Calculated properties

AlH3I adsorbed on Mo(110)
functional: rev-vdW-DF2
remark: this method missed its lab check; some starts fell apart, so it may be short-lived
formation energy E_f with respect to solid aluminum and gaseous HI and H₂: -3.72 eV

(11-20)-cut slab of B4 (wurtzite, P63mc) GaN with 5 cationic layers and vacuum on both sides, clean surface
functional: r2SCAN+rVV10
remark: not checked against measurements
polar displacement in the middle of the film as a fraction of the bulk value, along the bulk displacement direction: 103 %
magnitude of the in-plane relative cation–anion displacement in the middle of the slab: 0.661 angstrom
magnitude of the cation off-centring relative to the anions, perpendicular to the surface, at the centre of the film: 0.000 angstrom